First-principles data

formula, space group, case, functional, remark, result
NaCl-type calcium monotelluride(0 0 1) surface, -, 9.4 Å slab, PBEsol, -, calculated lowest direct bandgap 1.672 eV
germanium(0 0 1) surface, #63, "19.8 Å slab, dangling bonds saturated with H", PBEsol, -, calculated lowest direct bandgap 0.277 eV
L12 Fe3Pt(1 1 1) surface, -, 6.4 Å slab, EAM (force field), -, surface energy γ 2.1 J/m2
Au1 In4(1 1 0) surface, #68, 8.6 Å slab, PBE, -, surface energy γ 0.5 J/m2
H6 K1 Rb2 Sc1, #225, -, PBE, without LO-TO splitting, highest optical phonon frequency at Γ 1396 1/cm
O4 Ti1 V1, #4, -, WC, -, DOS near EF (about ±0.4 eV) 0.408 states/eV per atom; spin polarization near EF 88.51 %; largest on-site spin moment 0.938 μ_B
Li2MnN2, P-3m1, "C substituting for N, 12.5% C", LDA, -, cell spin magnetic moment 11 μ_B; largest on-site spin moment 2.975 μ_B
Ge1 S1 Sn1 Te1, #160, "sulfur-site nitrogen (N_S), substituted fraction x = 1/7", PBE, -, a-axis lattice constant 4.119 Å; length of lattice vector c 21.68 Å; average bond length at the dopant site (6 nearest neighbors) 2.803 Å; relative variation of the volume per atom -3.594 %